{"compound": "(N4H4)(Cl2)2", "space_group": "P-1", "method": "rev-vdW-DF2", "net magnetization [μB/atom]": 0.0}
{"compound": "AgHgBr₃", "space_group": "Cc, #9", "method": "r2SCAN", "theoretical bandgap [eV]": 1.8}
{"compound": "SrMgSiS₄", "space_group": "Ama2, #40", "method": "PBE", "formation energy per atom [eV atom⁻¹]": -1.4}
{"compound": "HfOsBe", "space_group": "Pnma, #62", "method": "r2SCAN", "theoretical bandgap [eV]": 0.0}
{"compound": "BaIr2GeAs", "space_group": "I4mm", "method": "r2SCAN", "ρ [g/cm3]": 10.23, "E_hull (compound itself excluded from the hull) [meV per atom]": -15, "cohesive energy (E_coh) [eV atom⁻¹]": 5.35, "density of states at the Fermi level [per eV per atom]": 0.40}
{"compound": "Be4NpN4", "space_group": "I4/m", "method": "r2SCAN", "bulk elastic modulus [GPa]": 215}
{"compound": "UIrSi", "space_group": "Pnma, #62", "method": "PBEsol", "cell volume per atom [Å3/atom]": 16}
{"compound": "KGaSn2Se6", "space_group": "P1", "method": "HSE06", "theoretical bandgap [eV]": 2.2}
{"compound": "MnFe₂O₄ (manganese ferrite)", "space_group": "Cmcm, #63", "method": "r²SCAN+U fit to orders", "Curie-Weiss temperature from energy mapping [K]": -762, "observed": "MnFe2O4 (spinel, Fd-3m): Curie-Weiss temperature = 580 K (polycrystal, magnetic susceptibility)"}
{"compound": "ZrNb₃", "space_group": "P4/mmm, #123", "method": "r2SCAN", "ρ [g/cm3]": 7.95, "E_hull (compound itself excluded from the hull) [meV per atom]": 36, "cohesive energy (E_coh) [eV atom⁻¹]": 6.21, "density of states at the Fermi level [per eV per atom]": 1.56}
{"compound": "PrAuSn", "space_group": "P63mc", "method": "r2SCAN", "ρ [g/cm3]": 9.92, "E_hull (compound itself excluded from the hull) [meV per atom]": 13, "density of states at the Fermi level [per eV per atom]": 0.14}
{"compound": "Zr₂WMo₃", "space_group": "R-3m, #166", "method": "r2SCAN", "net magnetization [μB/atom]": 0.0}
{"compound": "CrV₄O₆", "space_group": "P1, #1", "method": "HSE06", "net magnetization [μB/atom]": 0.0}
{"compound": "LaMnO₃ (lanthanum manganite)", "space_group": "C2/c, #15", "method": "r²SCAN+U", "site magnetic moment (max.) [μB]": 3.46, "saturation magnetization [T]": 0.77, "unsigned degree of spin polarisation at EF [%]": 100, "energy gain of the FM state over the most stable alternative spin configuration [meV per magnetic atom]": 101, "observed": "LaMnO3 (Pnma): ordered moment = 3.7 μB (for Mn)"}
{"compound": "LiI (lithium iodide)", "space_group": "P3m1, #156", "method": "HSE06", "net magnetization [μB/atom]": 0.0}
{"compound": "UAl₃C₃", "space_group": "P6₃/mmc, #194", "method": "r2SCAN", "remark": "the magnetic order is undecided", "site magnetic moment (max.) [μB]": 1.93, "saturation magnetization [T]": 0.00, "unsigned degree of spin polarisation at EF [%]": 0.0, "energy gain of the FM state over the most stable alternative spin configuration [meV per magnetic atom]": -1}
{"compound": "Heusler Rh₂MnPb", "system": "transition: Curie", "method": "PBE linear response, mean field", "TC^MFA (linear response) [K]": 458}
{"compound": "AgMnCl3", "space_group": "Pm-3m", "method": "r²SCAN+U+rVV10", "ρ [g/cm3]": 3.82, "E_hull (compound itself excluded from the hull) [meV per atom]": 256}
{"compound": "L21 Fe₂VSi", "system": "double counting: fixed, kelvin: 600", "method": "PBEsol+DMFT at 600 K with a fixed double counting, paramagnetic", "energy gap from paramagnetic DMFT [eV]": 0.0, "DMFT mass enhancement": 1.9, "DMFT Sommerfeld coefficient per mole of formula units [mJ/(mol K²)]": 24.1, "largest long-lived local moment along one axis in paramagnetic DMFT [μB]": 0.6, "maximum root-mean-square z component of the instantaneous local moment in DMFT [μB]": 1.76}
{"compound": "BaZnBr₄", "space_group": "P-42₁c, #114", "method": "PBEsol, Reuss's bound at 300 K", "Reuss lower bound on the bulk modulus at T = 300 K from GGA-PBEsol [GPa]": 11}
{"compound": "Mn₁₆O₃₁", "space_group": "Amm2, #38", "method": "r²SCAN+U", "bulk elastic modulus [GPa]": 225}
{"compound": "Au₄OF₂", "space_group": "I-42d, #122", "method": "r²SCAN+rVV10", "ρ [g/cm3]": 12.06, "E_hull (compound itself excluded from the hull) [meV per atom]": 201, "cohesive energy (E_coh) [eV atom⁻¹]": 3.13, "density of states at the Fermi level [per eV per atom]": 0.15}
{"compound": "ScNb₅Mn₆Ga", "space_group": "R3m, #160", "method": "r2SCAN", "formation energy per atom [eV atom⁻¹]": -0.1}
{"compound": "KNa₃U₄O₁₂", "space_group": "Im-3, #204", "method": "r²SCAN+U", "G [GPa]": 62.6, "tensile modulus [GPa]": 157}